r2SCAN+D3(BJ) predicts that WZr₂S₄Se₂ in No. 187 has a ΔE_f of -1.27 eV atom⁻¹.
WC gives Cu₂CdGeS₂Te₂ in No. 1 (remark: doubtful: it includes the strain energy of another functional's geometry) a ΔE_f of -0.17 eV atom⁻¹.
LDA gives the Nb-Co-Al compound Nb₃Co₄Al in No. 123 (remark: doubtful: it includes the strain energy of another functional's geometry) a ΔE_f of -0.31 eV atom⁻¹.
HSE06+D3(BJ) gives tantalum tungsten selenide (TaW₃Se₈) in No. 187 (remark: doubtful: it includes the strain energy of another functional's geometry) a ΔE_f of -0.68 eV atom⁻¹.
r²SCAN gives Ga₄N₂PAs in No. 156 a ΔE_f of -0.24 eV atom⁻¹.
LDA gives zirconium iron silicide (Zr₂FeSi₃) in No. 194 (remark: doubtful: it includes the strain energy of another functional's geometry) a ΔE_f of -0.79 eV atom⁻¹.
LDA predicts that Hf₂ZrGeO₈ in No. 111 (remark: doubtful: it includes the strain energy of another functional's geometry) has a ΔE_f of -3.43 eV atom⁻¹.
r²SCAN predicts that the Ru-Ag-Pt-Al compound Ru₄AgPt₃Al₈ in No. 139 has a ΔE_f of -0.86 eV atom⁻¹.